Calculated properties

| Crystal | Case | Theory | Remark | Arrhenius activation energy of the reaction from the adsorbed state at 250 °C [eV] | log10 of the pre-exponential factor for the reaction from the adsorbed state in s⁻¹ at 250 °C | log10 of the rate constant from the adsorbed state in s⁻¹ at 250 °C | log10 of the rate constant of the reverse reaction in s⁻¹ at 250 °C | log10 of forward reaction events per site per second at 250 °C, disregarding the reverse reaction |
|---|---|---|---|---|---|---|---|---|
| methylated amorphous SiO₂ with 2.8 Si-CH₃/nm² and 1.4 OH/nm² (model of SiOCH) | reaction O-H* + Ru(tmm)(CO)3 → O-Ru(CO)3(tmm·H)* (Ru(tmm)(CO)3 = tricarbonyl(trimethylenemethane)ruthenium) at a full inhibitor layer of butylphosphonic acid (bound by BuPO3H2 + OH* → PC4H10O3* + H2O; 0.7 per nm²), A = 1.45 nm², P = 10 Pa | transition-state theory on r2SCAN+rVV10 | not checked against measurements; one patch of a glass that a learned potential made; the slab may have a lower form; with estimated vibrations | 1.49 | 13.1 | -1.3 | 3.5 | -10.0 |